First-principles data

compound & system & functional & remark & result \\
\hline
dimerized (100) face of Si$_{0.5}$Ge$_{0.5}$ (2×1 reconstruction, every dimer atom singly Cl-terminated) & reaction PH2(tBu) → PH(tBu)* + H* (PH2(tBu) = (tert-butyl)phosphine), cell footprint 1.22 nm² & optB88-vdW//r2SCAN+rVV10 & not checked against measurements; one random arrangement of the alloy & ΔE, separated reactants → adsorbed products 0.15 eV \\
amorphous HfO$_{2}$ with 6.7×10¹⁴ OH/cm² & H2O adsorbed on a full inhibitor layer of CF3COOH (bound by CF3COOH + OH* → C2O2F3* + H2O; 4.2 per nm²), 1.19 nm² supercell, gas pressure 10 Pa & transition-state theory on HSE06-D3(BJ)//r2SCAN+rVV10 & r2SCAN+rVV10 missed its lab check on layers' densities and losses; one patch of a glass that a learned potential made & log10 of the equilibrium fractional coverage by the intact molecule at 250 °C, ignoring reactions -2.0 \\